{"formula": "a-Ta-Hf-Sc-O (cation ratio Ta:Hf:Sc = 68:22:10)", "xc": "r2SCAN meta-GGA", "remark": "a learned potential made the glass", "low-frequency dielectric constant": 20.3}
{"formula": "a-Si23.2Al13.6O55.6N7.6", "xc": "r2SCAN meta-GGA", "remark": "a learned potential made the glass", "low-frequency dielectric constant": 5.99}
{"formula": "a-Bi-Pb-O (cation ratio Bi:Pb = 50:50)", "xc": "r2SCAN meta-GGA", "remark": "a learned potential made the glass", "low-frequency dielectric constant": 19.5}
{"formula": "amorphous Al48Hf37Ti15 oxide", "xc": "r2SCAN meta-GGA", "remark": "a learned potential made the glass", "low-frequency dielectric constant": 14.6}